Q: What does r2SCAN+rVV10 and r2SCAN give for SrSe3 (P-421m) (remark: signs depend on the cell's orientation)?
A: The e14 is -0.23 C/m2 and the e36 is -0.19 C/m2.

Q: What does r2SCAN give for CaB2C6 (Fmm2) (remark: signs depend on the cell's orientation)?
A: The e15 is -0.71 C/m2, the e24 is -0.01 C/m2, the e31 is -0.71 C/m2, the e32 is 0.16 C/m2 and the e33 is 1.03 C/m2.